{"compound": "Zr6RuC", "space_group": "P-1", "method": "DFT-HSE06", "formation energy from the elements [eV atom⁻¹]": -0.4}